DFT results

spinel silicon nitride, at 1.5 GPa by optB88-vdW (remark: doubtful: it includes the strain energy of another functional's geometry) => H − H(P31c) 122.0 meV/atom